DFT results

α-cristobalite SiO2(101) with 4.9 single silanols per nm², band of the Si-Cl stretch of Cl bonded to Si (one mode per cell) at the reacting site after the step O-H* + SiMe3Cl → O-SiMe2Cl* + CH4, 1.6 nm² cell
functional: r²SCAN+rVV10
remark: the product may have lower forms
mean length of the stretching bonds: 2.107 Å
Cartesian force constant between the bond's two atoms (along the bond): 10.1 eV/Å²

(0001) surface of β-Si3N4 bearing 6.0 NH2 and 6.0 NH per square nanometer, band of the Si-N stretch of NH2 bonded to Si (mixed with the motion of the slab's own bonds; one mode per cell) at the reacting site before the step N-H* + SiCl4 → N-SiCl3* + HCl, A_cell = 1.5 nm²
functional: rev-vdW-DF2
mean length of the stretching bonds: 1.741 Å

otherwise hydrogen-terminated Si(110) surface, band of the Si-H stretch of SiH bonded to three Si (mixed with the As-H stretch of AsH2 bonded to Si; 3 modes per cell) at the reacting site after the step AsH3(g) → AsH2* + H* (at two bonded surface atoms (bare Si and bare Si)), A_cell = 1.3 nm²
functional: GGA-PBEsol
remark: the product may have lower forms
mean length of the stretching bonds: 1.508 Å

bare Ru(0001) surface, band of the antisymmetric Ru-C stretch of CH bonded to two C and two Ru (mixed with the antisymmetric Ru-C stretch of CH bonded to two C and Ru; one mode per cell) at the reacting site after the step RuCp2 → C10H9Ru* + H* (RuCp2 dissociates at a C-H bond of a ring), A_cell = 1.0 nm²
functional: rev-vdW-DF2
remark: the product may have lower forms
mean length of the stretching bonds: 2.189 Å